First-principles data

1. amorphous Al2O3 with 7.2 F per nm², surface Al atom (bonded to F and 3 O; 1.6 Å below the adsorbate-free surface's top heavy atom) beside intact adsorbed NH3, coverage 0.90 per nm²: r2SCAN on r2SCAN+rVV10 geometries (remark: one small patch, and a learned potential made the glass; the surface is metastable, as it has a lower form; a bond of the surface opens) Bader charge of Al (ground state) 2.50 e, Bader charge of Al (with the core hole, counting its charge) 2.96 e
2. α-cristobalite SiO₂(101) surface with 2.4 OSi(CH3)3 and 2.4 OH groups per nm², Al atom (bonded to 3 C, and to O of the surface) of intact adsorbed AlMe3, areal coverage of 0.61 per square nanometer: r2SCAN on r2SCAN+rVV10 geometries (remark: one of several forms of this termination) Bader charge of Al (ground state) 2.30 e, Bader charge of Al (with the core hole, counting its charge) 2.39 e, adsorbate's gain of Bader electrons with the core hole (which overstates the charge transfer) 0.16
3. pristine aluminum (111) substrate, surface Al atom (bonded to 6 Al, and to Cl of the adsorbate; 0.4 Å above the adsorbate-free surface's top heavy atom) beside reacted HCl (split into Cl (on Al) and H (on Al)), areal coverage of 0.91 per square nanometer: r2SCAN on r2SCAN+rVV10 geometries (remark: other products may be lower) Bader charge of Al (ground state) 0.83 e, Bader charge of Al (with the core hole, counting its charge) -0.38 e
4. wurtzite AlN (P63mc), Se on N's site, charge +1, atom: Al with 3 N at 1.86 Å and 1 Se at 2.34 Å, 2.3 Å from the defect: r²SCAN Bader charge of Al (ground state) 2.38 e, change in the Bader charge of Al (from the perfect crystal) -0.02 e
5. Ti₃SiC₂ (titanium silicocarbide) (P6₃/mmc, #194), Ti-site Al, energetically preferred site among the inequivalent ones: r²SCAN Bader charge of Al 2.30 e, magnetic moment of Al 0.0 μB, relaxation volume -0.3 Å³, shortest Al-C distance 2.04 Å
6. m-HfO₂(010) with TiN(001) top and bottom electrodes and 3.7 additional O atoms per nm², added Al atom (bonded to 5 O at 1.84 to 1.98 Å; 2.4 Å into the monoclinic HfO2(010) from the electrode's outer plane) at Al on N's site (2.4 Å into the monoclinic HfO2(010) from the electrode's outer plane) in a stack: r²SCAN (remark: one small model of the interface; includes a wider rearrangement of the stack; atoms move off their sites) Bader charge of Al (ground state) 2.55 e, gain of electrons on the atom with a core hole (in the bands within about 1 eV of the Fermi level) 0.03
7. excess Al atom dissolved in P-doped SiO2 glass with P:Si of 1:8, q = +2, ensemble mean over amorphous models, lowest-energy site in each: r²SCAN (remark: the glass is a bond-switching model; charge or spin leaves the guest in some cells) Bader charge of Al 2.37 e, net spin moment 1 μB
8. RuAl(110) (clean surface), surface Al atom (bonded to 6 Ru and 4 Al, and to Cl of the adsorbate; 0.1 Å below the adsorbate-free surface's top heavy atom) beside intact adsorbed WCl6, areal coverage of 1.00 per square nanometer: r2SCAN on r2SCAN+rVV10 geometries (remark: at best metastable, as a reacted form is lower) Bader charge of Al (ground state) 1.90 e, Bader charge of Al (with the core hole, counting its charge) 0.55 e
9. an extra Al atom in amorphous GeO2, charge +1, mean over cells: r²SCAN (remark: a learned potential made the glass) Bader charge of Al (at the start of migration) 2.59 e, net spin moment (at the start of migration) 0 μB, distance from Al to its nearest atom (at the start of migration) 1.69 Å, strain energy of the glass (at the start of migration) 7.60 eV
10. Al single atom on free-standing 1H-phase MoS₂ monolayer with one Nb dopant occupying one Mo site, where the adatom comes to rest: r2SCAN+rVV10 Bader charge of Al 1.02 e, Hirshfeld moment of Al 0.00 μB, net spin moment 0 μB, shortest Al-S distance 2.55 Å, shortest Al-Nb distance 3.28 Å
11. aluminum interstitial in amorphous CaMgSi₂O₆, q = +3, ensemble mean over amorphous models, lowest-energy site in each: r²SCAN (remark: a learned potential made the glass) Bader charge of Al 2.59 e, net spin moment 0 μB
12. TiTaN₂ (I4₁/amd, #141), Al diffusion via vacancies, ordered compound, not a random alloy, X_N–V_N pair (X = migrating atom): r²SCAN Bader charge of Al (at the transition state) 0.94 e, magnetic moment of Al (at the transition state) 0.0 μB, relaxation volume (at the transition state) 16.3 Å³, shortest Al-N distance (at the transition state) 1.90 Å, shortest Al-Ti distance (at the transition state) 2.30 Å, shortest Al-Ta distance (at the transition state) 2.40 Å